{"compound": "RbSnSe₂S", "space_group": "P1̄, #2", "method": "r2SCAN+rVV10", "field gradient Vzz (S) [×10²¹ V/m²]": -11.2, "field gradient's asymmetry (S)": 0.98, "quadrupole coupling size (S) [MHz]": 18.8, "highest NQR line (S) [MHz]": 10.8}
{"compound": "NdCu3Ru4O12", "space_group": "Im-3", "method": "DFT (r2SCAN)", "formation energy [eV per atom]": -1.36}
{"compound": "Na2TlMnF8", "space_group": "C2/m", "method": "r2SCAN with spin–orbit coupling", "magnetic anisotropy constant [MJ/m³]": 0.35, "magnetic anisotropy energy [meV per magnetic atom]": 0.36, "magnetic anisotropy field [T]": 3.1, "magnetic hardness parameter": 2.36, "bound on the energy product [kJ/m³]": 16, "spin magnetisation [T]": 0.28}
{"compound": "KSbO3-type Bi₃Ir₃O₁₁", "method": "DFT (r2SCAN)", "mean Bader basin volume (Bi) [Å³]": 17.1, "mean Bader basin volume (Ir) [Å³]": 11.7, "mean Bader basin volume (O) [Å³]": 11.0}